Calculated properties

At the a collision-limit estimate on PBE0-D3(BJ) level, the gas-phase reaction SiF3(NH2) → SiF2(NH2) + F (remark: not checked against measurements) shows a log10 of an upper bound on the high-pressure rate constant in s⁻¹ at 200 °C of -54.8, a log10 of an upper bound on the high-pressure rate constant in s⁻¹ at 300 °C of -42.2 and a log10 of an upper bound on the high-pressure rate constant in s⁻¹ at 400 °C of -33.4.
At the HSE06 level, an arsenic-site vacancy in cubic GaAs (charge +2, spin 1/2, about C3v symmetry, nucleus: As with 4 Ga at 2.45 to 2.46 Å, 6.03 Å from the atom with the most spin, mean of 6 alike) (remark: this charge is never the stable one) shows a spin-up minus spin-down electron count in the atom's Voronoi cell of 0.004 electrons, a net s-electron spin within the atom's projector augmented-wave sphere of 0.001 electrons and a site-projected net spin of p character (PAW sphere) of 0.001 electrons.
At the r²SCAN on r²SCAN+rVV10 geometries level, a (21-30) 180° domain wall decorated with a nitrogen vacancy in wurtzite AlN (IDB* model, kink interval 2½ cells, step mechanism: kink motion, charge: +1, wall area per defect: 123 Å²) (remark: not checked against measurements; uncorrected for its images' field, which can attract the wall) shows a defect–domain-wall binding energy (positive = attractive) of 0.229 eV and an absolute energy difference between the two domains of 0.000 eV.
At the r²SCAN+rVV10 level, Sc/1H-WSe2 free-standing monolayer with one Se2 double vacancy, both Se atoms of a column removed (one Sc atom) (transition state for permeation through the layer) shows a perpendicular distance from the mid-plane of the sheet of 0.79 angstrom, a Bader charge of Sc of 1.43 e, a Hirshfeld moment on Sc of 0.00 Bohr magnetons, a total magnetization of 1 Bohr magnetons, a minimum Sc–W distance of 2.63 angstrom and a minimum Sc–Se distance of 2.70 angstrom.
At the a collision-limit estimate on CCSD(T)//PBE0-D3(BJ) level, the gas-phase reaction CH3F → CH3 + F (remark: not checked against measurements) shows a log10 of an upper bound on the high-pressure rate constant in s⁻¹ at 200 °C of -33.2, a log10 of an upper bound on the high-pressure rate constant in s⁻¹ at 300 °C of -24.4 and a log10 of an upper bound on the high-pressure rate constant in s⁻¹ at 400 °C of -18.2.
At the r2SCAN level, an In atom (bonded to 6 O at 2.10 to 2.52 Å) in amorphous InGaZnO4 generated with a cooling rate of 3 K/ps (sample 4, generated by quenching, no defect introduced) (remark: such values missed their lab check, which had only other elements; a learned potential made the glass) shows a C_Q(¹¹⁵In) of 231 MHz and a quadrupolar asymmetry of 0.53.
At the ωB97M-V/C-PCM//B3LYP-D4 level, the aqueous cleavage of the Si-N bond of Si(OSiH3)3-NHSiH3 (a cluster model of silicon oxynitride) by water (3 further explicit waters, in pure water, associative path) (remark: this method missed its lab check; the change with temperature is unreliable; ωB97M-V's Si-N barriers are far below those from measured etch rates) shows a log10 of the per-bond transition state theory rate in s⁻¹ at 80 °C in pure H2O of -2.3 and a log10 of the per-bond transition state theory rate in s⁻¹ at 160 °C in pure H2O of -1.5.
At the r²SCAN+rVV10 level, one V atom on a free-standing octahedral (1T) HfS2 monolayer missing one S atom from the upper face and a nearest S atom from the lower face (remark: this method missed its lab check) shows an E_bind at the most favourable binding site, free-atom reference, positive when bound of 3.91 eV, a saddle-point energy for permeation relative to the free atom of -1.95 eV, a most favorable site energy measured from bulk vanadium of 1.00 eV, an ETS for penetration vs. bulk V of 2.96 eV, an energy of the most strongly bound site measured from the adatom state on the pristine sheet of -0.60 eV and a transition-state energy of through-layer migration, adatom on the pristine layer as reference of 1.36 eV.
At the transition-state theory on RPBE level, a single Cu adatom on the Ni(100) surface (remark: the same calculation in r2SCAN+rVV10 missed its lab check on barriers) shows a hopping rate per path in the easiest direction at 25 °C of 22000 s⁻¹, a hopping rate per path in the easiest direction at 100 °C of 960000 s⁻¹, a hopping rate per path in the easiest direction at 250 °C of 7e+07 s⁻¹ and a hopping rate per path in the easiest direction at 400 °C of 7.6e+08 s⁻¹.
At the r²SCAN with HSE06 band edges level, interstitial hydrogen in B20 RuSi (using elemental reference phases for the atomic chemical potentials) (remark: an unsure finite-size correction; not checked against measurements) shows an E_form (EF at midgap) of 0.74 eV and a thermodynamically stable charge state at EF = E_VBM + Eg/2 of 1 e.
According to scalar-relativistic CCSD(T), the isolated neutral S–Ar diatomic system (lowest potential curve found, separated-atom asymptote set to zero) (remark: not checked against measurements) has a two-body interaction energy at 0.7 Å separation of 282.8 eV, a two-body interaction energy at 0.8 Å separation of 192.6 eV, a two-body interaction energy at 0.9 Å separation of 128.3 eV, a two-body interaction energy at 1 Å separation of 82.53 eV, a two-body interaction energy at 1.1 Å separation of 52.47 eV and a two-body interaction energy at 1.2 Å separation of 33.33 eV.
At the transition-state theory on RPBE//r²SCAN+rVV10 level, the reaction N-SiH2Cl* + N2H4 → N-SiH2(NHNH2)* + HCl (co-reactant's ligand exchange; following N-H* + SiH2Cl2 → N-SiH2Cl* + HCl; the grafted Si is bonded to one NH of the surface) on β-Si3N4 (0001) surface with NH2 and NH densities of 6.0 and 6.0 nm⁻², respectively (1.50 nm² simulation cell) (remark: r2SCAN+rVV10 missed its lab check on barriers; the products lie above the transition state) shows a log rate (base 10, s⁻¹ per free site) with the gas at 1 Torr as the initial state, at 100 °C of -10.5, a log rate (base 10, s⁻¹ per free site) with the gas at 1 Torr as the initial state, at 200 °C of -8.2, a log rate (base 10, s⁻¹ per free site) with the gas at 1 Torr as the initial state, at 300 °C of -6.7 and a log rate (base 10, s⁻¹ per free site) with the gas at 1 Torr as the initial state, at 400 °C of -5.6.
At the PBEsol level, a substitutional arsenic dopant in Ge-I (charge state +1) (remark: the host's gap nearly or wholly closes in this functional) shows an on-site IFC of As (isotropic) of 10.0 eV/Å².
According to r²SCAN+rVV10, bis(ethylcyclopentadienyl)ruthenium adsorbed on a full inhibitor layer of HCOOH (bound by HCOOH + OH* → CHO2* + H2O; 1.4 per nm²) on methyl-functionalized amorphous SiO2 (model of SiOCH) with 2.8 Si-CH3/nm² and 1.4 OH/nm² (1.45 nm² periodic slab model) (remark: not checked against measurements; one patch of a glass that a learned potential made; the slab may have a lower form) has a molecular adsorption energy, E(surface + molecule) − E(surface) − E(molecule) of -0.68 eV.
At the harmonic transition-state theory on RPBE//rev-vdW-DF2 level, the reaction Hacac* → acac* + H* on Al/Rh-terminated RhAl(110) (Hacac: acetylacetone (enol), acac: acetylacetonate) (remark: the reactant is unbound in this method, so this means little) shows a decadic logarithm of the forward rate coefficient in s⁻¹ at 200 °C of 10.4, a decadic logarithm of the forward rate coefficient in s⁻¹ at 300 °C of 10.9 and a decadic logarithm of the forward rate coefficient in s⁻¹ at 400 °C of 11.4.
At the ωB97X-D3(BJ) level, gaseous Al(PH3)⁻ (triplet, anion of: (phosphine)aluminium) shows an Al–P interatomic distance of 2.461 angstrom.
At the r2SCAN level, interstitial cobalt in monoclinic HfO2 (P21/c) (net magnetization 1 μB (q = +2), 2 μB (q = +1)) (remark: a lower electronic state was found; the host also self-traps holes; such energies were too low in their lab check) shows a vertical emission energy for radiative capture of a hole by the defect in charge state +1 of 1.16 eV and a vertical absorption energy for exciting a valence band electron to the defect at charge +2 of 3.52 eV.
According to RPBE ΔSCF on r²SCAN+rVV10 geometries, a surface Ru atom (bonded to 6 Al and 4 Ru, and to C and O of the adsorbate; level with the adsorbate-free surface's top heavy atom) beside intact adsorbed hexafluoroacetylacetone (enol) on bare RuAl(110) (coverage 1.00 per nm²) (remark: its lab check passed, but had no case like this; its calibration, in a metal, may not carry over) has a Ru 3d5/2 core-level binding energy relative to EF (calibrated against one experimental peak) of 279.07 eV.
According to harmonic transition-state theory on rev-vdW-DF2, CHC(a) → C2(a) + H(a) on the Ru(10-15) facet (remark: this method missed its lab check on barriers) has a decadic logarithm of the forward rate coefficient in s⁻¹ at 200 °C of 6.6, a decadic logarithm of the forward rate coefficient in s⁻¹ at 300 °C of 7.8, a decadic logarithm of the forward rate coefficient in s⁻¹ at 400 °C of 8.7 and a log10 kb (s⁻¹ per site, unit coverages) at 300 °C of 6.5.
At the RPBE level, the fcc Cu(001) / fcc Ir(001) junction (listed from the bottom up, matched at 10:9 surface cells, strained by up to 1%, each crystal's close-packed rows turned from the last one's by 18°) (remark: the same calculation in r2SCAN missed its lab check; an idealized interface) shows a work of adhesion of Ir on Cu of 2.92 J m-2.
According to r2SCAN, a Ga atom (bonded to 4 O; 3.11 Å from the defect) at an O vacancy (charge +2; the missing O was bonded to 1 In, 1 Ga and 2 Zn; nearest metals Zn at 1.8 Å, In at 2.3 Å, Zn at 2.5 Å, Zn at 3.0 Å and Ga at 3.1 Å) in amorphous 1:1:2 indium-gallium-zinc oxide (remark: not checked against measurements; a learned potential made the glass; includes a lasting rearrangement of the glass; without the cell's charged background, about 0.2 eV higher per unit of positive charge; with the core hole its sign may differ) has a Ga 1s binding energy shift in the initial-state approximation, relative to the Ga mean in the pristine film of 0.02 eV and a defect-induced initial-state shift in the Ga 1s binding energy of the same atom of 0.22 eV.
According to rev-vdW-DF2//PBE0-D3(BJ), the gas-phase reaction Si(CH3)3(OCH(CH2N(CH3)2)(CH3)) → Si(CH3)3(OCH(CH2NCH3)(CH3)) + CH3 (remark: not checked against measurements) has a ΔH_298K of reaction of 317.5 kJ/mol.
At the r2SCAN level, an In atom (bonded to 5 O; 3.65 Å from the defect) at interstitial H (charge -1; as a hydroxyl; nearest metals In at 2.4 Å, Zn at 2.5 Å, In at 2.5 Å, In at 2.8 Å and In at 2.9 Å) in amorphous 4:1:1 indium-gallium-zinc oxide (remark: not checked against measurements; a learned potential made the glass; metals trap two of the electrons, and in HSE06 such forms are almost never as stable as charge +1; includes a lasting rearrangement of the glass; without the cell's charged background, about 0.2 eV higher per unit of positive charge; with the core hole its sign may differ) shows an In 1s binding energy shift in the initial-state approximation, relative to the In mean in the pristine film of -0.04 eV and a defect-induced initial-state shift in the In 1s binding energy of the same atom of 0.00 eV.
At the PBEsol on r²SCAN geometries level, the intrinsic stacking fault on (111) in a random diamond-cubic Si0.833Ge0.167 alloy (solute atoms not allowed to segregate) (remark: the same calculation in r2SCAN missed its lab check) shows a planar fault energy of 37.8 mJ/m².